Simulation summary

- InMg16La2 in R3m, No. 160: DFT-r2SCAN Drude plasma frequency 2.82 eV, √⟨v_F²⟩ 5.07 ×10⁵ m/s, product of electrical resistivity ρ and carrier mean free path λ 33.4 ×10⁻¹⁶ Ω m², ħω_p,min 2.75 eV, ħω_p (max) 2.95 eV, ρλ product along the best axis 29.8 ×10⁻¹⁶ Ω m²
- Nb2Te6I in P21/c: r²SCAN+rVV10 cell volume per atom 31 A^3/atom
- C10H20N2O8 in Pc: r²SCAN+rVV10 C 2p orbital occupancy per atom 2.5, mean energy of the filled carbon 2p states measured from the valence band edge -5.04 eV, H 1s orbital occupancy per atom 0.6, mean energy of the filled hydrogen 1s states measured from the valence band edge -5.54 eV, O 2p orbital occupancy per atom 4.8, mean energy of the filled oxygen 2p states measured from the valence band edge -3.01 eV
- Cu4YSi2 in Cmmm, No. 65: DFT-r2SCAN width of the photon-energy range with hyperbolic dispersion 0.00 eV, mean ε2 over 800–2500 nm (interband only, no Drude term) 24
- NiMgP2O7 in P-1, No. 2: r²SCAN+U shifted to the HSE06 gap n (λ = 589 nm, E at 26° to c) 1.66, n(589 nm) at 44° from the b axis 1.68, RI at 589 nm (vibration direction 32° from a) 1.69
- Sr2InWO6 in P21/c: r²SCAN+U In 5s orbital occupancy per atom 0.5, mean energy of the filled indium 5s states measured from the valence band edge -7.73 eV, In 5p orbital occupancy per atom 0.7, mean energy of the filled indium 5p states measured from the valence band edge -5.71 eV, W 5d orbital occupancy per atom 3.3, mean energy of the filled tungsten 5d states measured from the valence band edge -5.42 eV
- InY3Te in P21/m, No. 11: r²SCAN+rVV10 cell volume per atom 29 A^3/atom
- Zn2MnP2O8 in P21/c, No. 14: r²SCAN+U O 2p orbital occupancy per atom 5.2, mean energy of the filled oxygen 2p states measured from the valence band edge -4.20 eV
- ZnAg2Y8 in C2/m, No. 12: DFT-r2SCAN modulus of rigidity 24.9 GPa, Young's modulus 64.2 GPa, Poisson ratio 0.29, crystal density 5.36 g/cm³, inverse volume compressibility 51.6 GPa, elastic anisotropy index Aᵁ 0.44
- GaRh5Ca2P2 in P4/mbm, No. 127: DFT-r2SCAN mean Bader effective charge QB of Ca 1.34 e, mean Bader effective charge QB of Rh -0.48 e, mean Bader effective charge QB of Ga 0.25 e, mean Bader effective charge QB of P -0.27 e
- Ti6FeS12 in C2/m, No. 12: DFT-r2SCAN Vzz(Fe) -5.08 ×10²¹ V/m², asymmetry parameter η of the Fe EFG tensor 0.44
- Sr3Ag3In8 in Immm: DFT-r2SCAN N(EF) 0.28 per eV per atom
- PdZrF6 in P-31c: DFT-r2SCAN formation energy per atom -3.0 eV/atom
- Hg2K2SbAs in P3m1, No. 156: r²SCAN+rVV10 Hg–As nearest-neighbor distance 2.71 angstrom, Hg–Sb nearest-neighbor distance 2.72 angstrom, K–As nearest-neighbor distance 3.56 angstrom, K–Hg nearest-neighbor distance 3.57 angstrom
- Eu2CaI6 in P-31m, No. 162: DFT-HSE06 calculated energy band gap 3.2 eV
- Sn2Ni3Mn3 in R3m, No. 160: DFT-r2SCAN ρλ product along the least favorable axis 29.2 ×10⁻¹⁶ Ω m²